Simulation summary

polar orthorhombic (Pca21) Hf0.5Zr0.5O2 with Mg on 3.12% of the cation sites and compensating vacancies on 1.56% of the O sites (+2% biaxial strain relative to the polar phase's (111) plane, lowest-energy orientation for this phase, one Zr16Hf15MgO63 SQS cell) was studied in HSE06 on r²SCAN+rVV10 geometries (remark: not checked against measurements), where its highest filled level relative to the polar Pca21 film's (aligned at the anions) equals 0.00 eV and its lowest empty level relative to the polar Pca21 film's (aligned at the anions) equals 0.00 eV. Within HSE06 on r²SCAN+rVV10 geometries, antipolar orthorhombic (Pbca) ZrO2 (clamped to the polar phase's (001) plane at +1% biaxial strain, in its own lowest orientation) (remark: not checked against measurements) is found to have a highest filled level relative to the polar Pca21 film's (aligned at the anions) of -0.13 eV and a lowest empty level relative to the polar Pca21 film's (aligned at the anions) of -0.19 eV. the P21/c monoclinic phase of HfO2 with Ti dopants occupying 6.25% of cation sites (0% biaxial strain relative to the polar phase's (111) plane, lowest-energy orientation for this phase, one Hf30Ti2O64 SQS cell) was studied in HSE06 on r²SCAN+rVV10 geometries (remark: not checked against measurements; the monoclinic phase is strongly distorted), where its highest filled level relative to the polar Pca21 film's (aligned at the anions) equals -0.15 eV and its lowest empty level relative to the polar Pca21 film's (aligned at the anions) equals 0.14 eV. Within HSE06 on r²SCAN+rVV10 geometries, P21/c HfO2 with 3.12% of the cations replaced by Ca, charge-balanced by O vacancies at 1.56% site concentration (0% biaxial strain relative to the polar phase's (001) plane, lowest-energy orientation for this phase, one Hf31CaO63 SQS cell) (remark: not checked against measurements) is found to have a highest filled level relative to the polar Pca21 film's (aligned at the anions) of -0.05 eV and a lowest empty level relative to the polar Pca21 film's (aligned at the anions) of 0.19 eV. Within HSE06 on r²SCAN+rVV10 geometries, antipolar orthorhombic (Pbca) HfO2 with uncompensated vacancies on 1.56% of the O sites (clamped to the polar phase's (001) plane at -2% biaxial strain, in its own lowest orientation, Hf32O63 cell) (remark: not checked against measurements) is found to have a highest filled level relative to the polar Pca21 film's (aligned at the anions) of 0.01 eV and a lowest empty level relative to the polar Pca21 film's (aligned at the anions) of -0.09 eV. Within HSE06 on r²SCAN+rVV10 geometries, orthorhombic HfO2 (space group Pbca, antipolar) (εxx = εyy = +3% referred to the polar phase's (111) plane, this phase's own lowest-energy orientation) (remark: not checked against measurements) is found to have a highest filled level relative to the polar Pca21 film's (aligned at the anions) of -0.04 eV and a lowest empty level relative to the polar Pca21 film's (aligned at the anions) of -0.31 eV. polar orthorhombic (Pca21) Hf0.5Zr0.5O2 with Ca on 3.12% of the cation sites and compensating vacancies on 1.56% of the O sites (+3% biaxial strain relative to the polar phase's (111) plane, lowest-energy orientation for this phase, one Zr16Hf15CaO63 SQS cell) was studied in HSE06 on r²SCAN+rVV10 geometries (remark: not checked against measurements), where its highest filled level relative to the polar Pca21 film's (aligned at the anions) equals 0.00 eV and its lowest empty level relative to the polar Pca21 film's (aligned at the anions) equals 0.00 eV. non-polar orthorhombic HfO2 (space group Pbcn) doped with 6.25 cat.% Al and charge-balanced by oxygen vacancies on 1.56% of oxygen sites (+1% biaxial strain relative to the polar phase's (111) plane, lowest-energy orientation for this phase, one Hf30Al2O63 SQS cell) was studied in HSE06 on r²SCAN+rVV10 geometries (remark: not checked against measurements), where its highest filled level relative to the polar Pca21 film's (aligned at the anions) equals -0.18 eV and its lowest empty level relative to the polar Pca21 film's (aligned at the anions) equals 0.19 eV. Within HSE06 on r²SCAN+rVV10 geometries, tetragonal Hf0.5Zr0.5O2:Ge (P42/nmc, Ge at 6.25% of cations) (-2% biaxial strain relative to the polar phase's (001) plane, lowest-energy orientation for this phase, one Hf15Zr15Ge2O64 SQS cell) (remark: not checked against measurements) is found to have a highest filled level relative to the polar Pca21 film's (aligned at the anions) of -0.11 eV and a lowest empty level relative to the polar Pca21 film's (aligned at the anions) of 0.31 eV. t-ZrO2:Ba (P42/nmc) with 3.12% Ba on the cation sublattice and 1.56% charge-compensating V_O on the O sublattice (-2% biaxial strain relative to the polar phase's (001) plane, lowest-energy orientation for this phase, one Zr31BaO63 SQS cell) was studied in HSE06 on r²SCAN+rVV10 geometries (remark: not checked against measurements), where its highest filled level relative to the polar Pca21 film's (aligned at the anions) equals -0.05 eV and its lowest empty level relative to the polar Pca21 film's (aligned at the anions) equals 0.11 eV. Within HSE06 on r²SCAN+rVV10 geometries, vacancy-compensated Sr-doped ZrO2 in the antipolar Pbca structure, 3.12% Sr on cation sites, 1.56% V_O on O sites (+2% biaxial strain relative to the polar phase's (001) plane, lowest-energy orientation for this phase, one Zr31SrO63 SQS cell) (remark: not checked against measurements) is found to have a highest filled level relative to the polar Pca21 film's (aligned at the anions) of -0.10 eV and a lowest empty level relative to the polar Pca21 film's (aligned at the anions) of 0.22 eV. Within HSE06 on r²SCAN+rVV10 geometries, non-polar orthorhombic HfO2 (space group Pbcn) doped with 3.12 cat.% Ba and charge-balanced by oxygen vacancies on 1.56% of oxygen sites (+3% biaxial strain relative to the polar phase's (111) plane, lowest-energy orientation for this phase, one Hf31BaO63 SQS cell) (remark: not checked against measurements) is found to have a highest filled level relative to the polar Pca21 film's (aligned at the anions) of -0.14 eV and a lowest empty level relative to the polar Pca21 film's (aligned at the anions) of 0.00 eV. Within HSE06 on r²SCAN+rVV10 geometries, tetragonal (P42/nmc) ZrO2 with Ca on 3.12% of the cation sites and compensating vacancies on 1.56% of the O sites (clamped to the polar phase's (111) plane at -2% biaxial strain, in its own lowest orientation, one quasi-random Zr31CaO63 cell) (remark: not checked against measurements) is found to have a highest filled level relative to the polar Pca21 film's (aligned at the anions) of -0.10 eV and a lowest empty level relative to the polar Pca21 film's (aligned at the anions) of 0.44 eV. antipolar orthorhombic (Pbca) Hf0.5Zr0.5O2 with La on 6.25% of the cation sites and compensating vacancies on 1.56% of the O sites (clamped to the polar phase's (111) plane at +2% biaxial strain, in its own lowest orientation, one quasi-random Hf15Zr15La2O63 cell) was studied in HSE06 on r²SCAN+rVV10 geometries (remark: not checked against measurements), where its highest filled level relative to the polar Pca21 film's (aligned at the anions) equals -0.06 eV and its lowest empty level relative to the polar Pca21 film's (aligned at the anions) equals 0.24 eV. Within HSE06 on r²SCAN+rVV10 geometries, baddeleyite-type (P21/c) HfO2 with 3.12% of O sites left empty and no charge compensation of the vacancies (Hf32O62 supercell in its lowest-energy orientation, clamped to the 0% biaxially strained (001) plane of the polar phase) (remark: not checked against measurements) is found to have a highest filled level relative to the polar Pca21 film's (aligned at the anions) of 0.35 eV and a lowest empty level relative to the polar Pca21 film's (aligned at the anions) of 0.14 eV. P21/c ZrO2 with 6.25% of the cations replaced by Y and 6.25% by Ta (-2% biaxial strain relative to the polar phase's (001) plane, lowest-energy orientation for this phase, one Zr28Y2Ta2O64 SQS cell) was studied in HSE06 on r²SCAN+rVV10 geometries (remark: not checked against measurements), where its highest filled level relative to the polar Pca21 film's (aligned at the anions) equals -0.11 eV and its lowest empty level relative to the polar Pca21 film's (aligned at the anions) equals -0.19 eV.